Crystal & Symmetry & Method & Result \\
\hline
LaCuPO & No. 129 & r²SCAN & intraband plasma frequency 3.41 eV; root-mean-square Fermi velocity 4.60 ×10⁵ m/s; product of electrical resistivity ρ and carrier mean free path λ 20.0 ×10⁻¹⁶ Ω m²; minimum plasma frequency 0.65 eV; maximum plasma energy ħω_p 4.15 eV; resistivity × MFP along the best axis 13.6 ×10⁻¹⁶ Ω m² \\
Li5Tl2 & R-3m & r²SCAN & intraband plasma frequency 5.73 eV; root-mean-square Fermi velocity 8.40 ×10⁵ m/s; product of electrical resistivity ρ and carrier mean free path λ 13.0 ×10⁻¹⁶ Ω m²; minimum plasma frequency 5.50 eV; maximum plasma energy ħω_p 5.84 eV; resistivity × MFP along the best axis 12.6 ×10⁻¹⁶ Ω m² \\
V$_{4}$Si$_{2}$N & No. 55 & r²SCAN & intraband plasma frequency 3.10 eV; root-mean-square Fermi velocity 2.77 ×10⁵ m/s; product of electrical resistivity ρ and carrier mean free path λ 15.4 ×10⁻¹⁶ Ω m²; minimum plasma frequency 2.19 eV; maximum plasma energy ħω_p 4.20 eV; resistivity × MFP along the best axis 9.01 ×10⁻¹⁶ Ω m² \\
Ba$_{3}$Ca$_{12}$Mg & No. 123 & r²SCAN & intraband plasma frequency 1.85 eV; root-mean-square Fermi velocity 2.39 ×10⁵ m/s; product of electrical resistivity ρ and carrier mean free path λ 37.9 ×10⁻¹⁶ Ω m²; minimum plasma frequency 1.62 eV; maximum plasma energy ħω_p 1.95 eV; resistivity × MFP along the best axis 35.0 ×10⁻¹⁶ Ω m² \\
IrRuCaB2 & No. 119 & r²SCAN & intraband plasma frequency 3.95 eV; root-mean-square Fermi velocity 5.64 ×10⁵ m/s; product of electrical resistivity ρ and carrier mean free path λ 18.2 ×10⁻¹⁶ Ω m²; minimum plasma frequency 2.71 eV; maximum plasma energy ħω_p 4.44 eV; resistivity × MFP along the best axis 14.3 ×10⁻¹⁶ Ω m² \\
Y$_{6}$Pd$_{2}$Si & No. 189 & r²SCAN & intraband plasma frequency 1.32 eV; root-mean-square Fermi velocity 1.91 ×10⁵ m/s; product of electrical resistivity ρ and carrier mean free path λ 58.5 ×10⁻¹⁶ Ω m²; minimum plasma frequency 1.28 eV; maximum plasma energy ħω_p 1.41 eV; resistivity × MFP along the best axis 46.3 ×10⁻¹⁶ Ω m² \\
Sr$_{2}$NiPt$_{3}$Al$_{4}$ & No. 115 & r²SCAN & intraband plasma frequency 4.59 eV; root-mean-square Fermi velocity 5.68 ×10⁵ m/s; product of electrical resistivity ρ and carrier mean free path λ 13.8 ×10⁻¹⁶ Ω m²; minimum plasma frequency 3.52 eV; maximum plasma energy ħω_p 5.04 eV; resistivity × MFP along the best axis 10.9 ×10⁻¹⁶ Ω m² \\
RhAu2In2Bi2 & C2/m & r²SCAN & intraband plasma frequency 4.34 eV; root-mean-square Fermi velocity 6.87 ×10⁵ m/s; product of electrical resistivity ρ and carrier mean free path λ 19.0 ×10⁻¹⁶ Ω m²; minimum plasma frequency 3.63 eV; maximum plasma energy ħω_p 5.27 eV; resistivity × MFP along the best axis 13.7 ×10⁻¹⁶ Ω m² \\
Ni$_{2}$Pd$_{3}$Zn & No. 65 & r²SCAN & intraband plasma frequency 4.28 eV; root-mean-square Fermi velocity 4.24 ×10⁵ m/s; product of electrical resistivity ρ and carrier mean free path λ 15.3 ×10⁻¹⁶ Ω m²; minimum plasma frequency 4.08 eV; maximum plasma energy ħω_p 4.50 eV; resistivity × MFP along the best axis 14.3 ×10⁻¹⁶ Ω m² \\
LaInBi$_{2}$ & No. 123 & r2SCAN+rVV10 & intraband plasma frequency 6.63 eV; root-mean-square Fermi velocity 9.69 ×10⁵ m/s; product of electrical resistivity ρ and carrier mean free path λ 11.4 ×10⁻¹⁶ Ω m²; minimum plasma frequency 5.22 eV; maximum plasma energy ħω_p 7.23 eV; resistivity × MFP along the best axis 9.81 ×10⁻¹⁶ Ω m² \\
CoNiZnAl & No. 216 & r²SCAN & intraband plasma frequency 4.83 eV; root-mean-square Fermi velocity 6.28 ×10⁵ m/s; product of electrical resistivity ρ and carrier mean free path λ 13.5 ×10⁻¹⁶ Ω m² \\
Pd2Cu3Au3 & Immm & r²SCAN & intraband plasma frequency 6.29 eV; root-mean-square Fermi velocity 7.83 ×10⁵ m/s; product of electrical resistivity ρ and carrier mean free path λ 10.5 ×10⁻¹⁶ Ω m²; minimum plasma frequency 5.97 eV; maximum plasma energy ħω_p 6.57 eV; resistivity × MFP along the best axis 9.82 ×10⁻¹⁶ Ω m² \\
HoFeGe$_{2}$ & No. 11 & r²SCAN & intraband plasma frequency 2.88 eV; root-mean-square Fermi velocity 3.49 ×10⁵ m/s; product of electrical resistivity ρ and carrier mean free path λ 22.0 ×10⁻¹⁶ Ω m²; minimum plasma frequency 1.86 eV; maximum plasma energy ħω_p 3.88 eV; resistivity × MFP along the best axis 12.2 ×10⁻¹⁶ Ω m² \\
Sc$_{3}$RuPd$_{2}$Ga$_{3}$ & No. 189 & r²SCAN & intraband plasma frequency 3.13 eV; root-mean-square Fermi velocity 3.20 ×10⁵ m/s; product of electrical resistivity ρ and carrier mean free path λ 17.6 ×10⁻¹⁶ Ω m²; minimum plasma frequency 2.40 eV; maximum plasma energy ħω_p 3.44 eV; resistivity × MFP along the best axis 15.3 ×10⁻¹⁶ Ω m² \\
Sc$_{6}$PtCu$_{5}$ & No. 65 & r²SCAN & intraband plasma frequency 4.08 eV; root-mean-square Fermi velocity 4.34 ×10⁵ m/s; product of electrical resistivity ρ and carrier mean free path λ 13.8 ×10⁻¹⁶ Ω m²; minimum plasma frequency 3.68 eV; maximum plasma energy ħω_p 4.66 eV; resistivity × MFP along the best axis 11.2 ×10⁻¹⁶ Ω m² \\
Cr$_{2}$MoF$_{8}$ & No. 12 & r2SCAN+U & intraband plasma frequency 1.77 eV; root-mean-square Fermi velocity 4.02 ×10⁵ m/s; product of electrical resistivity ρ and carrier mean free path λ 62.7 ×10⁻¹⁶ Ω m²; minimum plasma frequency 0.08 eV; maximum plasma energy ħω_p 3.07 eV; resistivity × MFP along the best axis 21.0 ×10⁻¹⁶ Ω m² \\